Calculated properties

isolated slab with 2 metal-atom layers built from bulk P21/c HfO$_{2}$ in the ($\bar{1}$11) orientation, in-plane lattice relaxed, with areas as cut, bare by r2SCAN+rVV10 (remark: not checked against measurements) → mean cation–anion bond length in cation layer 1 (numbered from the surface, average of the two faces) 2.093 angstrom